{"compound": "Ag4Sn3Se8", "space_group": "R-3m", "system": "-0.8% biaxial strain in the (11-20) plane", "method": "MACE-MPA-0 (machine-learned potential)", "E(ε) − E(0) [meV/atom]": -3.584, "average in-plane stress (tensile positive) [GPa]": -0.458}